First-principles data

Formula; Symmetry; Case; Method; Remark; γ_surf [J m⁻²]
GaNbZr; P4/nmm; (100) surface, slab thickness = 5.7 Å; r²SCAN; -; 2.27
Tl2ZnSiTe4; I-42m; (100) surface, 12.5 Å film; PET-OMat-S (machine-learned potential); -; 0.11
CdCu2SiS4; I-42m; (100) surface, slab thickness = 5.4 Å; PBEsol; -; 0.81
ZnIr3V2; P4/mmm; (110) surface, slab thickness = 7.9 Å; PET-OMat-S (machine-learned potential); -; 2.50
Zn2AuLa; Cmcm; (001) surface, slab thickness = 10.1 Å; HSE06; doubtful: it includes the strain energy of another functional's geometry; 1.05
In3Zr3Sc; P6_3/m; (0001) surface, slab thickness = 4.9 Å; r²SCAN; -; 1.21
GaFeZr4; P4/mcc; (110) surface, slab thickness = 4.6 Å; MACE-MPA-0 (machine-learned potential); -; 1.64
Zn2MgSe3; I-4m2; (100) surface, slab thickness = 4.0 Å; r²SCAN+D3(BJ); -; 0.50
Pd3Se2; R32; (0001) surface, slab thickness = 13.0 Å; PET-OMat-S (machine-learned potential); -; 0.85
ScAu8Ga2; P-1; (100) surface, 9.9 Å film; r²SCAN; doubtful: it includes the strain energy of another functional's geometry; 0.86
Ir8Al; I4/mmm; (001) surface, 7.7 Å film; PET-OMat-S (machine-learned potential); -; 2.61
Ti6NO2; P-31m; (11-20) surface, slab thickness = 10.2 Å; HSE06; doubtful: it includes the strain energy of another functional's geometry; 2.77
AlCo2Fe2; R-3m; (0001) surface, slab thickness = 4.1 Å; MACE-MPA-0 (machine-learned potential); -; 2.57
chromium tetraboride; Pnnm; (001) surface, slab thickness = 7.1 Å; r²SCAN+rVV10; -; 3.55
CoY6Br10; P-1; (010) surface, slab thickness = 8.0 Å; PBEsol; -; 0.09
Ni5ZrB2; Immm; (100) surface, slab thickness = 6.7 Å; HSE06; doubtful: it includes the strain energy of another functional's geometry; 2.45
TaBa2S2Se2; I4/mmm; (100) surface, slab thickness = 4.8 Å; rev-vdW-DF2; doubtful: it includes the strain energy of another functional's geometry; 0.64
ZrNiGe; P4/nmm; (001) surface, 12.8 Å film; r²SCAN; -; 1.51
AgCaSr; I4mm; (110) surface, slab thickness = 10.7 Å; WC; doubtful: it includes the strain energy of another functional's geometry; 0.50
Zn3NiRh2; P-3m1; (10-10) surface, slab thickness = 7.2 Å; MACE-MPA-0 (machine-learned potential); -; 1.68
AgRbO2; Cmcm; (100) surface, slab thickness = 11.6 Å; r²SCAN+rVV10; -; 0.31
Na3VBr6; C2; (100) surface, 6.7 Å film; PET-OMat-S (machine-learned potential); doubtful: the cells may differ in a second way, such as a distortion that only some of them made, so their differences needn't come from the stated change; 0.11
AlNaSe2; I-42d; (110) surface, slab thickness = 9.4 Å; HSE06; -; 0.43
PtNa2S2; Immm; (010) surface, slab thickness = 6.6 Å; HISS+SOC; doubtful: it includes the strain energy of another functional's geometry; 0.35